First-principles data

[DFT (r2SCAN)] K2MgRuH6 (P-3m1): valence-band hole effective mass within the ab plane = 27 mₑ, c-axis hole mass m_h,c = 48 mₑ
[r2SCAN+rVV10] Y4Bi2AsP (P2/m): volume per atom = 27 Å3/atom
[DFT (r2SCAN)] WRu3 (I4/mmm): shear modulus = 175 GPa, Young modulus = 446 GPa, Poisson's ratio ν = 0.28, crystal density = 14.3 g cm⁻³, K = 333 GPa, A_U = 0.77
[DFT (r2SCAN)] Zr2Se (P4/nmm): number of 4d electrons per zirconium atom in filled states = 3.1, band center ε_4d − E_F of occupied Zr states = -1.75 eV, number of 4p electrons per selenium atom in filled states = 4.5, band center ε_4p − E_F of occupied Se states = -4.80 eV
[DFT (r2SCAN)] Nb4Sn2C (Pbam): DOS at the Fermi level = 0.48 per eV per atom
[DFT (r2SCAN)] Sm2GaSbO7 (Imma) (remark: 4f levels left out): computed min. direct gap = 3.23 eV, computed E_gap with SO coupling = 3.18 eV, computed minimum direct band gap with spin-orbit coupling = 3.24 eV
[r2SCAN+rVV10] C5H8N2O5 (P-1): conduction-band effective mass = 11.00 mₑ
[r2SCAN+rVV10] Ni3GaTe2 (P63/mmc) (remark: metallic, and in good metals electrons carry most of the heat): electronic thermal conductivity at 300 K from the Wiedemann–Franz law (r2SCAN) = 33 W/m·K, K/G = 1.95, P-wave velocity V_P = 3.54 km s⁻¹, shear wave velocity = 1.95 km s⁻¹, mean acoustic wave velocity = 2.18 km s⁻¹, Debye temperature = 247 K, minimal lattice thermal conductivity (k_min) = 0.60 W/m·K